First-principles data

Task: estimate the HSE06 result for AlPS$_4$ (aluminium thiophosphate) (No. 112).
Answer: theoretical band gap 3.7 eV

Q: What does HSE06 give for EuAmZr$_2$O$_7$ (No. 74)?
A: The theoretical band gap is 1.1 eV.

Q: What does r²SCAN give for AcPa2NpO8 (I-4m2)?
A: The theoretical band gap is 0.2 eV.

Q: What does HSE06 give for KSnS4 (P21/c)?
A: The theoretical band gap is 2.3 eV.
Experimentally, it has a band gap of 2.08 eV (monoclinic).